Calculated properties

Within transition-state theory on rev-vdW-DF2//r²SCAN+rVV10, bis(ethylbenzene)molybdenum adsorbed on a full inhibitor layer of (dimethylamino)trimethylsilane (bound by SiMe3(NMe2) + H* → SiC3H9* + C2H7N; 2.8 per nm²) on non-crystalline SiO2 with 4.1 surface OH groups per square nanometer (lateral cell area 1.45 nm², under 10 Pa of gas) (remark: not checked against measurements; one patch of a glass that a learned potential made; the slab has a lower form; with estimated vibrations) is found to have a log10 θeq of the intact molecule at 250 °C, neglecting reactions of -9.5.